{"formula": "trigonal Zn₂Cd₆SSe₇", "sg": "P3m1, No. 156", "case": "+1.5% biaxial strain parallel to (0001)", "xc": "PBEsol", "energy relative to the unstrained cell [meV/atom]": 3.226, "mean in-plane stress, positive in tension [GPa]": 1.300}